Computed values

With SevenNet-l3i5 (machine-learned potential), we obtain for Ga3B2P2Sb3 (I-4m2) (remark: doubtful: it relaxed to a cell whose proportions differ from the given one's by over 8%) a Hill shear modulus of 26.28 GPa, a Young's modulus (Voigt–Reuss–Hill average) of 67.04 GPa, a stiffness matrix element C11 of 75.13 GPa, a stiffness matrix element C12 of 22.25 GPa, a stiffness matrix element C13 of 43.69 GPa and a stiffness matrix element C33 of 92.33 GPa.